Within DFT (LDA), Mg2SnSiN4 (space group No. 6) (remark: doubtful: it includes the strain energy of another functional's geometry) is found to have a mixing enthalpy with respect to R3m MgSnN2 and R3m MgSiN2 of 20.00 meV/atom.